First-principles data

| compound | symmetry | system | theory | result |
|---|---|---|---|---|
| Nb2TaMo3W3 | Cm | - | DFT (r2SCAN) | electronic density of states near the Fermi level (within about 0.4 eV) 0.468 states/eV per atom; ΔE_mix vs. C2/m Nb2TaW6 and C2/m Nb2TaMo6 -1.492 meV per atom |
| Mg5CdY8Ag2 | I4/mmm | - | DFT (r2SCAN) | electronic density of states near the Fermi level (within about 0.4 eV) 0.862 states/eV per atom; ΔE_mix vs. P4/mmm Mg3Y4Ag and P4/mmm Cd3Y4Ag 1.938 meV per atom |
| KScTe4 | P4/nbm | - | WC | electronic density of states near the Fermi level (within about 0.4 eV) 0.296 states/eV per atom |
| LiUFe4P4 | Cmmm | point defect S_P (site 1 of 2), 25% S | DFT-PBEsol | electronic density of states near the Fermi level (within about 0.4 eV) 0.945 states/eV per atom |
| ZrAuCu | P-6m2 | Pd substituting for Au, 16.7% Pd | DFT-PBEsol | electronic density of states near the Fermi level (within about 0.4 eV) 0.678 states/eV per atom |
| Ca2MgCu4Si3 | C222 | - | DFT (r2SCAN) | electronic density of states near the Fermi level (within about 0.4 eV) 0.384 states/eV per atom |
| CaPt2O4 | P42/mmc | - | r²SCAN+SOC | electronic density of states near the Fermi level (within about 0.4 eV) 0.524 states/eV per atom |
| Y8GaP3Se4 | R-3m | point defect Te_Se (site 2 of 2), 1 in 8 | SOGGA | electronic density of states near the Fermi level (within about 0.4 eV) 0.315 states/eV per atom |
| FeIr9Rh2 | P4/mmm | - | r²SCAN+rVV10 | electronic density of states near the Fermi level (within about 0.4 eV) 0.993 states/eV per atom; spin polarization near E_F 9.16 %; largest atomic spin magnetic moment 3.257 Bohr magnetons |
| Mg3AlB8 | P6/mmm | neutral point defect B_Al, 48-atom cell | SOGGA | electronic density of states near the Fermi level (within about 0.4 eV) 0.203 states/eV per atom |
| CaLa3Se4 | Cmmm | point defect P_Se (next to 2 Ca and 4 La), 1 in 16 | DFT-PBEsol | electronic density of states near the Fermi level (within about 0.4 eV) 0.493 states/eV per atom |
| Hf2Si | I4/mcm | - | rev-vdW-DF2 | electronic density of states near the Fermi level (within about 0.4 eV) 0.468 states/eV per atom |